{"formula": "La2Cu4AlSn3", "sg": "C222", "case": "substitutional indium impurity at the tin site (4-fold site), sublattice concentration 1/9", "xc": "optB88-vdW", "density of states within about 0.4 eV of the Fermi level [states/eV per atom]": 0.416}
{"formula": "Cd4MnS4Se", "sg": "I-4", "xc": "MACE-MPA-0 (machine-learned potential)", "lowest optical phonon at the zone centre (negative if imaginary) [cm⁻¹]": 50.68}